{"compound": "pyrochlore Y2Hf2O7", "space_group": "Fd-3m, No. 227", "method": "r2SCAN+U", "computed energy band gap [eV]": 3.8}